First-principles data

orthorhombic Zr3WN6 (Cmc2_1) was studied in DFT-LDA, where its computed widest DOS gap near the Fermi level EF equals 1.568 eV and its computed highest occupied to lowest unoccupied eigenvalue gap equals 1.568 eV.